When HfZrPtP (P21/m) (on the lattice of HfZrNiP) is calculated with DFT-PBE, the calculated bandgap is 0.00 eV.